Within PBE, the LaAsO3(0 0 1) surface (space group P21/m) (18.2 Å film) is found to have an EA of 2.4 eV.
Within PBE+D3(BJ), a 2D sheet of ReMoS4 (space group C2/m) (5 layers) is found to have a ⟨dNN⟩ of 2.386 angstrom, a vertical height h between the lowest and highest atoms of 27.45 angstrom and an average spacing between neighboring layers of 6.037 angstrom.